At the HSE level, Mg on La's site in orthorhombic LaScO3 in Pnma (remark: further charges may be stable) shows a charge-state transition level (+/−) referenced to the VBM of 0.66 eV and a charge-state transition level (+/−) under the CBM of 5.19 eV. At the r²SCAN with HSE06 band edges level, the point defect N<sub>Se</sub> in orthorhombic CuAlSeS in I2<sub>1</sub>2<sub>1</sub>2<sub>1</sub>, orthorhombic (remark: further charges may be stable) shows an acceptor ionization energy (0/−) of 0.59 eV and a charge-state transition level (0/−) under the CBM of 2.03 eV. At the r²SCAN with HSE06 band edges level, the point defect Ge<sub>i</sub> in trigonal K<sub>2</sub>GeF<sub>6</sub> shows a charge-state transition level (−/2−) referenced to the VBM of 7.62 eV and a charge-state transition level (−/2−) under the CBM of 1.12 eV. According to r²SCAN with HSE06 band edges, the point defect S<sub>Zn</sub> in tetragonal ordered Cd<sub>0.5</sub>Zn<sub>0.5</sub>S in P-4m2, tetragonal has a charge-state transition level (2+/+) referenced to the VBM of 0.09 eV, a charge-state transition level (2+/+) under the CBM of 2.45 eV, a charge-state transition level (+/0) referenced to the VBM of 0.69 eV, a donor ionization energy (+/0) of 1.85 eV, an acceptor ionization energy (0/−) of 1.77 eV and a charge-state transition level (0/−) under the CBM of 0.77 eV. At the r²SCAN level, C on O's site next to interstitial H in beta-Ga2O3 in C2/m (remark: C_O–H_i(+5) may not be converged; the host may rearrange around C_O–H_i(+5)) shows a charge-state transition level (5+/3+) referenced to the VBM of 0.63 eV. According to r²SCAN with HSE06 band edges, the point defect H<sub>i</sub> in CdSiP<sub>2</sub> chalcopyrite has a charge-state transition level (+/−) referenced to the VBM of 1.46 eV and a charge-state transition level (+/−) under the CBM of 0.55 eV. At the HSE level, the point defect H<sub>i</sub> in triclinic ordered Hf<sub>0.75</sub>Ti<sub>0.25</sub>O<sub>2</sub> in P-1, triclinic shows a charge-state transition level (+/0) referenced to the VBM of 3.47 eV, a donor ionization energy (+/0) of 1.20 eV, an acceptor ionization energy (0/−) of 4.60 eV and a charge-state transition level (0/−) under the CBM of 0.06 eV. At the HSE level, the point defect K<sub>Ba</sub> in cubic Ba<sub>2</sub>ZnMoO<sub>6</sub> in Fm-3m, cubic shows a charge-state transition level (+/−) referenced to the VBM of 0.80 eV and a charge-state transition level (+/−) under the CBM of 2.82 eV. According to r²SCAN+rVV10 with HSE06 band edges, F on S's site in AsS2 in P21 (site 2a at 0.32 0.51 0.44) (remark: further charges may be stable) has a charge-state transition level (+/−) referenced to the VBM of 1.28 eV and a charge-state transition level (+/−) under the CBM of 0.78 eV. According to HSE, Sc on Zr's site next to a vacancy of O in monoclinic ZrO2 in P21/c (remark: at or just beyond a band edge in HSE06) has a charge-state transition level (−/2−) referenced to the VBM of 5.20 eV and a charge-state transition level (−/2−) under the CBM of 0.01 eV. According to r²SCAN+rVV10 with HSE06 band edges, N on S's site in 2H-WS2 in P63/mmc has an acceptor ionization energy (0/−) of 0.16 eV and a charge-state transition level (0/−) under the CBM of 1.42 eV. According to DD-RSH-CAM, Mg on Sc's site in Sc2SeS2 in Immm (remark: further charges may be stable) has a charge-state transition level (+/−) referenced to the VBM of 0.29 eV and a charge-state transition level (+/−) under the CBM of 2.17 eV. At the HSE level, the Si<sub>N</sub>-H<sub>i</sub> associate in beta-Si<sub>3</sub>N<sub>4</sub> in P6<sub>3</sub>/m, hexagonal shows a charge-state transition level (2+/0) referenced to the VBM of 1.78 eV, a charge-state transition level (2+/0) under the CBM of 4.00 eV, a charge-state transition level (0/2−) referenced to the VBM of 4.49 eV and a charge-state transition level (0/2−) under the CBM of 1.29 eV. At the HSE level, the point defect O<sub>i</sub> in B8 BaO (remark: further charges may be stable) shows a charge-state transition level (0/2−) referenced to the VBM of 2.11 eV and a charge-state transition level (0/2−) under the CBM of 1.70 eV. At the r²SCAN+rVV10 with HSE06 band edges level, F on S's site in CsPrS2 in R-3m (remark: further charges may be stable; 4f levels left out) shows a charge-state transition level (+/0) referenced to the VBM of 2.96 eV and a donor ionization energy (+/0) of 0.04 eV. At the r²SCAN with HSE06 band edges level, the point defect H<sub>i</sub> in orthorhombic RbLiHfS<sub>3</sub> in Cmcm, orthorhombic shows a charge-state transition level (+/−) referenced to the VBM of 1.97 eV and a charge-state transition level (+/−) under the CBM of 0.54 eV. At the HSE level, the point defect Se<sub>Mo</sub> in trigonal MoSeS in P-3m1, trigonal shows an acceptor ionization energy (0/−) of 0.65 eV and a charge-state transition level (0/−) under the CBM of 0.65 eV. At the r²SCAN level, the C<sub>Ga</sub>-C<sub>Ga</sub> associate in GaN shows a charge-state transition level (3+/2+) referenced to the VBM of -0.27 eV, a charge-state transition level (2+/+) referenced to the VBM of 1.86 eV, a charge-state transition level (+/0) referenced to the VBM of 2.07 eV, an acceptor ionization energy (0/−) of 2.19 eV and a charge-state transition level (−/2−) referenced to the VBM of 2.47 eV. According to r²SCAN with HSE06 band edges, the point defect O<sub>i</sub> in rhombohedral MgSnO<sub>3</sub> in R3c, rhombohedral has a charge-state transition level (2+/+) referenced to the VBM of 0.73 eV, a charge-state transition level (2+/+) under the CBM of 3.41 eV, a charge-state transition level (+/0) referenced to the VBM of 1.29 eV, a donor ionization energy (+/0) of 2.85 eV, a charge-state transition level (0/2−) referenced to the VBM of 3.46 eV and a charge-state transition level (0/2−) under the CBM of 0.69 eV. According to r²SCAN+rVV10 with HSE06 band edges, the point defect P<sub>S</sub> in monoclinic HfS<sub>3</sub> in P2<sub>1</sub>/m, monoclinic (site 2e at 0.03 0.25 0.83) has a charge-state transition level (3+/2+) referenced to the VBM of 0.21 eV, a charge-state transition level (3+/2+) under the CBM of 1.76 eV, a charge-state transition level (2+/+) referenced to the VBM of 0.42 eV, a charge-state transition level (2+/+) under the CBM of 1.55 eV, a charge-state transition level (+/0) referenced to the VBM of 1.01 eV and a donor ionization energy (+/0) of 0.96 eV. At the HSE level, the point defect In<sub>N</sub> in cubic InN (remark: further charges may be stable) shows a charge-state transition level (+/0) referenced to the VBM of 0.47 eV and a donor ionization energy (+/0) of 0.00 eV. According to HSE, the C<sub>Al</sub>-Ca<sub>Al</sub> associate in α-Al<sub>2</sub>O<sub>3</sub> in R-3c, rhombohedral (remark: the host may rearrange around C_Al–Ca_Al(+2)) has a charge-state transition level (3+/2+) referenced to the VBM of 0.12 eV, a charge-state transition level (3+/2+) under the CBM of 7.99 eV, a charge-state transition level (2+/+) referenced to the VBM of 0.66 eV and a charge-state transition level (2+/+) under the CBM of 7.45 eV. According to r²SCAN with HSE06 band edges, the point defect F<sub>S</sub> in tetragonal Ag<sub>2</sub>BeGeS<sub>4</sub> in I-4, tetragonal has a charge-state transition level (+/0) referenced to the VBM of 1.06 eV, a donor ionization energy (+/0) of 1.60 eV, an acceptor ionization energy (0/−) of 1.19 eV and a charge-state transition level (0/−) under the CBM of 1.47 eV. At the HSE level, the point defect Va<sub>H</sub> in triclinic C<sub>22</sub>H<sub>24</sub>N<sub>4</sub>O<sub>4</sub>Zn in P-1, triclinic (site 2i at 0.35 0.5 0.93) shows a charge-state transition level (+/0) referenced to the VBM of 2.28 eV, a donor ionization energy (+/0) of 0.59 eV, an acceptor ionization energy (0/−) of 2.60 eV and a charge-state transition level (0/−) under the CBM of 0.26 eV.